Calculated properties

MACE-MPA-0 (machine-learned potential) gives PbTi4O9 in C2 a formation energy of -2.92 eV/atom.
PBEsol+D3(BJ) predicts that BeGa2Te4 in I-4 (+2% biaxial strain in the (001) plane, other dimensions held) has a harmonic mean of the directional hole effective masses of 0.238 m_0.